Formula  Symmetry  Case  Theory  Remark  Result  experiment
Ga7AlAs8  F-43m  Na on Ga's site, an ordered alloy, on the 24g site with 4 As neighbours at a mean 2.46 Å  DD-RSH-CAM  a lower state may be missing; spin-orbit coupling matters here, and is left out; may be too deep; a less sure level  charge-state transition level (−/2−) referenced to the VBM 0.78 eV; charge-state transition level (−/2−) under the CBM 0.92 eV  -
alpha-quartz SiO2  P3221  Hf on Si's site next to interstitial F, net spin 0 μB at charge +1 and 1 μB at charge 0, in a metastable form at charge 0  DFT-r2SCAN  it has rearranged away from the named sites; the same atoms are lower as another defect; one charge would lose its carrier to a band; this method missed its lab check  charge-state transition level (+/0) referenced to the VBM -0.24 eV; charge-state transition level (+/0) under the CBM 6.85 eV  -
monoclinic HfO2  P21/c  Mg on Hf's site next to Sc on Hf's site, in its lowest form at each charge  DFT-r2SCAN  the pair may not be bound; its two charges lie on unlike sites or axes; not checked against measurements  charge-state transition level (−/3−) referenced to the VBM 0.79 eV; linear pressure coefficient of ε(-1/-3) − E_VBM 13 meV/GPa; shift per unit pressure of the (-1/-3) trap depth measured from the conduction band edge, EC − ET -7 meV/GPa  -
3C-SiC  F-43m  Ga on Si's site, net spin 1 μB at charge 0 and 0 μB at charge -1  HISS  this method missed its lab check  charge-state transition level (0/−) referenced to the VBM 0.47 eV; charge-state transition level (0/−) under the CBM 2.28 eV  SiC (3C, F-43m): defect level above the valence band 0.344 eV (for Ga, 300 K, acceptor), defect level above the valence band 0.34 eV (for Ga, acceptor)
YAG (Y₃Al₅O₁₂)  No. 230  substitutional Ce impurity at the Y site  G0W0 from r2SCAN + r2SCAN relaxation energies  less sure for a partly filled d or f shell; the host's gap may be too narrow; a doubtful quasiparticle; not converged with the cell's size; not checked against measurements  charge-state transition level (+/0) referenced to the VBM 3.36 eV  Y3Al5O12 (garnet, Ia-3d): defect level above the valence band 2.4 eV (for Ce, deep donor (0/+), Ce3+/Ce4+, on Y site, photoconductivity onset)
alpha-Al₂O₃  -  Ta in an interstitial position, total spin moment of 1 μB in the 0 charge state and 2 μB in the -1 charge state, with a metastable structure in the 0 charge state  DFT-r2SCAN  one charge is never the lowest (negative U); the spin is unsure; this method missed its lab check  charge-state transition level (0/−) referenced to the VBM 6.56 eV; charge-state transition level (0/−) under the CBM 0.59 eV  -
diamond cubic Si  Fd-3m  Ga on Si's site next to interstitial Ni, in its lowest form at each charge  DFT-HSE06  -  charge-state transition level (0/−) referenced to the VBM 0.66 eV; linear pressure coefficient of ε(0/-1) − E_VBM -22 meV/GPa; shift per unit pressure of the (0/-1) trap depth measured from the conduction band edge, EC − ET 4 meV/GPa  -
wurtzite AlN  P63mc  Co on Al's site, net spin 4 μB at charge 0 and 3 μB at charge -1  HISS  this method missed its lab check  charge-state transition level (0/−) referenced to the VBM 2.25 eV; charge-state transition level (0/−) under the CBM 4.37 eV  -